DFT results

monoclinic InB5P3As3 in No. 8; r2SCAN; a-axis length 11.38 Å; b-axis length 3.363 Å; lattice parameter c 10.06 Å
trigonal CrTa2Ba3O9 in No. 164; r2SCAN; a-axis length 5.725 Å; lattice parameter c 7.021 Å; mass per unit volume 8.082 g/cm³; average nearest-neighbour interatomic distance 2.174 Å; avg. distance from Ta to its 6 NNs 2.020 Å
monoclinic CdAg2SiSe3Te in No. 8, Ga_{Cd} defect, sublattice concentration 1/4; r2SCAN; a-axis length 8.515 Å; b-axis length 8.318 Å; lattice parameter c 7.376 Å; ⟨d_NN⟩ (dopant site, 4-fold coordination) 2.650 Å; relative change in volume per atom -0.318 %
cubic HfB12 (hafnium dodecaboride) in No. 225, C_{B} defect, 2.08% C doping; r2SCAN; a-axis length 7.374 Å; ⟨d_NN⟩ (dopant site, 5-fold coordination) 1.644 Å; relative change in volume per atom 0.018 %
rhombohedral PdY2Se in No. 166; r2SCAN; a-axis length 3.991 Å; lattice parameter c 21.26 Å
monoclinic Sn3Ge5 in No. 8; r2SCAN; a-axis length 15.80 Å; b-axis length 4.242 Å; lattice parameter c 7.347 Å
InGaN2 in P-4m2; r2SCAN; a-axis length 3.342 Å; lattice parameter c 9.570 Å
monoclinic Sn2Pb3S3Se2 in No. 8; r2SCAN; a-axis length 7.338 Å; b-axis length 4.237 Å; lattice parameter c 17.48 Å
Rh3NiZn4 in P4/mmm, Ir substituting for Rh (8-fold site), 1 in 12; r2SCAN; a-axis length 2.968 Å; lattice parameter c 11.71 Å; ⟨d_NN⟩ (dopant site, 8-fold coordination) 2.590 Å; relative change in volume per atom 0.117 %
monoclinic VCa5O6 in No. 12, N_{O} defect (site 1 of 2), sublattice concentration 1/24; HSE06 (remark: not the ground state); a-axis length 5.771 Å; b-axis length 10.00 Å; lattice parameter c 5.761 Å; ⟨d_NN⟩ (dopant site, 6-fold coordination) 2.337 Å; relative change in volume per atom 0.086 %
monoclinic ZrS3 (zirconium trisulfide) in No. 11, Co_{S} defect (site 1 of 3), sublattice concentration 1/24; r2SCAN+rVV10; a-axis length 5.116 Å; b-axis length 3.640 Å; lattice parameter c 9.011 Å; average distance from the impurity site to its closest neighbour 2.225 Å; relative change in volume per atom -0.490 %
B8 magnesium telluride, Se_{Mg} defect, sublattice concentration 1/24; PBEsol; a-axis length 4.173 Å; lattice parameter c 6.854 Å; ⟨d_NN⟩ (dopant site, 6-fold coordination) 2.999 Å; relative change in volume per atom 0.830 %
orthorhombic Tl3Sr5 in No. 69, Sn_{Tl} defect (10-fold site), sublattice concentration 1/12; r2SCAN; a-axis length 12.47 Å; b-axis length 12.48 Å; lattice parameter c 16.11 Å; ⟨d_NN⟩ (dopant site, 10-fold coordination) 3.711 Å; relative change in volume per atom -0.463 %
orthorhombic Zn7BeTe8 in No. 38; r2SCAN; a-axis length 8.571 Å; b-axis length 8.571 Å; lattice parameter c 12.10 Å
orthorhombic In3Zr2Sc in No. 65; r2SCAN; a-axis length 4.447 Å; b-axis length 13.37 Å; lattice parameter c 4.433 Å
cubic GaCoMn2 in No. 216, Ti_{Co} defect, 25% Ti doping; r2SCAN (remark: doubtful); a-axis length 5.960 Å; ⟨d_NN⟩ (dopant site, 8-fold coordination) 2.655 Å; relative change in volume per atom 3.429 %